optB88-vdW//rev-vdW-DF2 run on reaction H2* → 2 H* on Al-terminated θ-CuAl2(001) precovered with 7.5 I per nm², slab cell with a surface area of 1.46 nm² (remark: the same calculation in rev-vdW-DF2 missed its lab check on clean surfaces' barriers; the surface itself rearranges; the layer rearranges into a higher form than its reference, and a lower one may exist; may include a further rebuilding of the surface) finished: activation energy from the adsorbed reactant = 1.33 eV, reverse barrier referenced to the products adsorbed separately = 1.02 eV, saddle-point energy with respect to the gaseous reactant = 1.24 eV, ΔETS relative to the clean surface (gas-phase reference for both) = 0.63 eV
HSE run on calcium fluoride (Fm-3m, cubic), rhodium incorporated on the calcium sublattice (Rh_Ca), using elemental reference phases for the atomic chemical potentials (remark: a hybrid suits this metal reservoir poorly; not checked against measurements) finished: formation energy for EF in the middle of the band gap = 7.90 eV, equilibrium charge state for a mid-gap Fermi level = 0.00 e, formation energy E_f of the defect with charge +3 for a Fermi level at the top of the valence band = 1.83 eV, formation energy E_f of the defect with charge +2 for a Fermi level at the top of the valence band = 2.57 eV, formation energy E_f of the defect with charge +1 for a Fermi level at the top of the valence band = 4.45 eV, formation energy E_f of the defect with charge 0 for a Fermi level at the top of the valence band = 7.90 eV
HSE06-D3(BJ)//r2SCAN+rVV10 run on amorphous Si3N4 with 4.3 NH2 and 4.3 NH per nm², etch step (*N)3Si(NH2) + HF(g) + NH3(g) → (*N)2SiF(NH2) + *NH + NH3(g) (HF breaking the Si-N back bond, with NH3 as the proton's relay), at the Si that starts bonded to N at 1.73, N at 1.73, N at 1.79 and N at 1.79 Å, whose 1.79 Å bond breaks, 1.16 nm² cell (remark: r2SCAN+rVV10 missed its lab check on barriers; a higher saddle may lie on the way; a lower path may exist; its edge-sharing tetrahedra may be unusually reactive; one patch of a glass that a learned potential made; one site of one small amorphous model; other bonds change too; the saddle covers only a later part of the step; the surface is metastable, as it has a lower form) finished: barrier height ΔE‡ above the adsorbed pre-reaction complex = 1.06 eV, TS energy relative to isolated reactants = -0.38 eV, overall barrier height (greatest energy of any state above any preceding one, desorption steps included) = 1.06 eV
r²SCAN run on Cl diffusion along the coincidence interface of Cu(111) with Al-terminated wurtzite AlN(0001), surface cell ratio 13:9, misorientation 13.9°, ε1 = -2.2% and ε2 = -2.2% in AlN (remark: this method missed its lab check; an idealized interface; may depend on the cell's width) finished: Q ∥ [-101] (incl. any defect formation) = 1.86 eV, Q ∥ [1-21] (incl. any defect formation) = 1.86 eV, activation energy difference relative to bulk diffusion, along the easiest direction = 0.41 eV, activation energy in the easiest direction minus the bulk value, plus the segregation energy = -1.46 eV
HSE run on 3C-silicon carbide, gallium incorporated on the silicon sublattice (Ga_Si), 3C polytype, charge 0, spin 1/2, about C3v symmetry, nucleus: C with 3 Si at 1.85 to 1.87 Å and 1 Ga at 1.98 Å, 3.29 Å from the atom with the most spin, mean of 3 alike finished: smallest-magnitude principal component of the carbon-13 HFC tensor = -2.77 MHz, intermediate-magnitude principal value of the ¹³C hyperfine tensor = -2.88 MHz, largest-magnitude principal value of the ¹³C hyperfine tensor = 13.9 MHz, core polarisation term of the ¹³C isotropic HFCC = -6.22 MHz
binary-encounter-Bethe (BEB) theory on G0W0 levels//ωB97X-D3(BJ) run on gaseous W(OMe)2, name: dimethoxotungsten (remark: not checked against measurements; a ground state's spin is unsure) finished: maximum total electron-impact ionization cross section = 16.6 Å², electron energy at the ionization cross section maximum = 70 eV
PBEsol + non-self-consistent spin-orbit coupling on rescaled r2SCAN geometries run on AuAl2 (Fm-3m), free-standing 0.35 nm thick (111) film, 3 atomic layers, both faces Al-terminated and cut 0.87 Å above the next Au layer finished: density of states at the Fermi level = 0.406 states/(eV atom)
GGA-PBEsol run on wurtzite-type AlN with iron substituted on 8.33% of the cation sites, fully relaxed, single Al44Fe4N48 SQS, single domain (remark: the same calculation in r2SCAN+rVV10 missed its lab check; the gap is narrow, which makes responses unsure) finished: d33 = 6.2 pm/V, d31 = -2.6 pm/V, d15 = -3.0 pm/V, substrate-clamped piezoelectric response d33,f along c = 4.44 pm/V
HSE run on HfZrO4 (Pc), Al on Hf's site next to Ti on Hf's site, polar orthorhombic phase, Hf and Zr in alternate (001) planes, charge -2, spin 1/2, about C1 symmetry, nucleus: O with 1 Ti at 1.98 Å and 2 Zr at 2.04 to 2.16 Å, 1.98 Å from the atom with the most spin finished: isotropic ¹⁷O HFCC = 3.77 MHz, electron–nuclear dipolar coupling constant T for ¹⁷O (A∥ = A_iso + 2T) = -0.68 MHz, nuclear quadrupole coupling constant of ¹⁷O = 1.53 MHz, asymmetry of the EFG tensor = 0.52, Voronoi spin population of the atom = -0.003 electrons, site-projected net spin of s character (PAW sphere) = -0.001 electrons
a mean-field microkinetic model on r2SCAN+rVV10//rev-vdW-DF2 (worse than guessing on published processes) run on thermal ALD of ZrAl3 on Al-terminated D023-ZrAl3(110) from Zr(N(CH3)2)4, then Al(CH3)3, doses: 10 Pa for 2 s then 100 Pa for 10 s, with 5 s purges (remark: this model missed its lab check; growth from the precursor alone may be false; the model has no sink for the precursor's carbon, so any that stays limits growth; saturation is unsure, as dense layers rebuild the surface; no growth of ZrAl3, with solid C favoured; that may be false, as this functional puts deposition too far uphill; the co-reactant alone keeps depositing its own metal) finished: net growth per cycle of aluminum at a deposition temperature of 300 °C = 0.77 atoms/nm², net growth per cycle of zirconium at a deposition temperature of 300 °C = 0.00 atoms/nm²
HSE run on AlGa3P4 (P-43m, cubic), niobium incorporated on the gallium sublattice (Nb_Ga), alloy with ordered site occupancies (remark: less sure for a partly filled d or f shell; a charge may not be stable) finished: (+2/+1) charge transition level above the VBM = 0.11 eV, (+2/+1) charge transition level below the CBM = 2.18 eV, (0/−1) charge transition level above the VBM = 2.20 eV, (0/−1) charge transition level below the CBM = 0.09 eV
r2SCAN-D4/SMD//B3LYP-D4 run on the aqueous cleavage of the Sn-O bond of SnF3-OSi(OH)3 (a cluster model of a silicate of Sn) by acid hydrolysis with H3O⁺, 3 further explicit waters, etchant at 1 mol/L, hydrolysis (remark: this method missed its lab check; the change with temperature is unreliable; the metal has fewer neighbors than in many solids, so may react far more easily than its film; the metal may hold too few waters; ωB97M-V's barriers on metals are below measured ones; forms with a further bridge, which can be much lower, were left out) finished: log10 of the Eyring rate constant per bond (s⁻¹) at 80 °C and 1 M etchant = 5.4, log10 of the Eyring rate constant per bond (s⁻¹) at 160 °C and 1 M etchant = 6.9
r2SCAN ΔSCF run on orthorhombic Hf0.5Zr0.5O2 between TiN(111) electrodes, O atom (bonded to 1 Zr at 2.02 Å and 3 Ti at 2.09 to 2.11 Å; 3.0 Å from the defect's centre; 1.1 Å outside the electrode's outer plane that the polarization points towards) at interstitial N (1.4 Å outside the electrode's outer plane that the polarization points towards) in a stack (remark: atoms' shifts narrowly missed their lab check; one small model of the interface; the stack's own moments are left out) finished: O 1s CLS vs. the same atom with the defect absent = -0.09 eV
ωB97M-V//ωB97X-D3(BJ) run on gas-phase dissociation W(O)Et4 → W(O)Et3 + C2H5 (remark: not checked against measurements) finished: BDE(0 K) = 1.74 eV
ωB97M-V/SMD//B3LYP-D4 run on aqueous oxidation of the Si-H bond of Si(OH)3-H by peracetic acid with HF, 3 extra waters included explicitly, relative to the preassociated etchant at 1 M, multistep oxidation path (remark: this method missed its lab check) finished: Gibbs free energy of the reactant complex relative to the separated reactants at 25 °C = 16.9 kJ/mol, ΔG(separated reactants → TS1) for Si-O formation with 2 H transfers at 25 °C = 68.1 kJ/mol, relative Gibbs energy of the intermediate adduct (25 °C, separated reactants taken as zero) = 63.2 kJ/mol, TS2 free energy at 25 °C referenced to infinitely separated reactants (H-O bond making, Si-H and O-O bond breaking) = 103.3 kJ/mol, ΔGPC relative to isolated reactants (T = 25 °C) = -458.1 kJ/mol
RPBE on r2SCAN geometries run on tantalum (P4_2/mnm, tetragonal), lithium interstitial defect (Li_i) (remark: not checked against measurements) finished: E_sol(Li) vs. bulk Li = 3.01 eV
G0W0@ωB97X-D3(BJ)//ωB97X-D3(BJ) run on gaseous MoMeF4, name: tetrafluoro(methyl)molybdenum (remark: not checked against measurements) finished: IE of occupied level 19, numbered from the top with degenerate levels merged = 36.2 eV, IE of occupied level 20, numbered from the top with degenerate levels merged = 37.3 eV
HSE run on near-interface O vacancy complexed with 2 H atoms at Si4O5N2/Si(001), depth in a-Si4O5N2 = 0.6 Å, relative to interface 1 (remark: one site in one model) finished: total spin magnetisation in charge state +2 = 0.00 μB
r2SCAN+rVV10 run on short-circuited Mo(110)/wurtzite Al0.67Sc0.33N(0001)/Mo(110) capacitor, 8 cation planes thick, ordered alloy with zigzag chains of the rarer cation, bcc Mo strained to fit the film, abrupt single-domain model, with 1 N removed and 1 O added for each outermost cation at its top interface, polarized toward the top interface, at the interface that the polarization points away from (remark: not checked against measurements) finished: areal density of N(film)–Mo(electrode) contacts = 19.3 per nm², length of the shortest contact between nitrogen in the film and molybdenum in the electrode = 2.07 Å, mean interfacial bond length between film N and electrode Mo = 2.33 Å, areal density of Al(film)–Mo(electrode) contacts = 13.3 per nm², length of the shortest contact between aluminum in the film and molybdenum in the electrode = 2.66 Å, mean interfacial bond length between film Al and electrode Mo = 2.92 Å
GGA-PBEsol run on wurtzite gallium nitride (P6_3mc, hexagonal), molybdenum interstitial defect (Mo_i), at the lowest point of the migration energy curve (remark: a rival form or path lies close; the supercell may bias an open shell's anisotropy; not checked against measurements) finished: P_min (q = +2, EF at VBM), lowest principal value of the elastic dipole tensor Pij (P > 0 for expansion) = 14.7 eV, P2 (principal elastic dipole components ordered P1 ≤ P2 ≤ P3, positive = expansive), q = +2, EF = E_VBM = 22.9 eV, P1 in the +2 charge state for EF = Ev (elastic dipole principal values ordered P1 ≥ P2 ≥ P3, positive for dilatation of the crystal) = 27.8 eV
r2SCAN+rVV10 run on I-covered Ru(0001) at a coverage of 5.3 I atoms/nm², starting from the clean surface, removal of one surface atom as Ru(g), 0.76 nm² slab cell (remark: not checked against measurements; an upper bound) finished: minimum removal energy over the sites sampled, any ligands coming from the surface = 8.33 eV
PBEsol on r2SCAN geometries run on Ta4N3 (I4/mmm, tetragonal), vanadium incorporated on the tantalum sublattice, NaCl-type lattice with ordered vacancies, most favourable of the nonequivalent sites (remark: not checked against measurements) finished: solution energy of V relative to bulk V and bulk Ta = 0.01 eV
CCSD(T)//ωB97X-D3(BJ) run on gas-phase dissociative electron attachment e⁻ + AlMe2(acac) → AlMe2⁻ + acac, acac: acetylacetonato (remark: not checked against measurements) finished: thermochemical reaction threshold ΔE(0 K) = 4.96 eV
HSE06 on r2SCAN geometries run on In-Ga-Zn oxide (amorphous, 4:1:1 metal atomic ratio), O atom (bonded to 3 In and 1 Ga at 1.89 to 2.40 Å), melt-quench model no. 6, without defects (remark: such values missed their lab check; a learned potential made the glass) finished: ¹⁷O C_Q = -5.67 MHz